First-principles data

| compound | space group | system | functional | remark | ⁶⁷Zn isotropic hyperfine interaction A_iso [MHz] | axial component (A∥ − A_iso)/2 of the ⁶⁷Zn hyperfine tensor [MHz] |
|---|---|---|---|---|---|---|
| wurtzite ZnO | P6_3mc, no. 186 | S_O–V_Zn, charge -1, spin 1/2, about Cs symmetry, nucleus: Zn with 4 O at 1.90 to 2.03 Å, 4.14 Å from the atom with the most spin, mean of 2 alike | PBEsol on HSE06 geometries | this charge is never the stable one; the isotropic part lacks core polarization | -3.26 | -0.62 |